Ca3La2C10 [Immm, #71]
functional: r2SCAN meta-GGA
D_calc: 3.50 g/cm^3
decomposition energy (negative if stable): 87 meV atom⁻¹
cohesion energy: 6.21 eV per atom
DOS at E_F: 0.16 per eV per atom

tantalum oxytribromide [I4/mmm, #139]
functional: r2SCAN meta-GGA
D_calc: 4.14 g/cm^3
decomposition energy (negative if stable): 13 meV atom⁻¹
cohesion energy: 4.61 eV per atom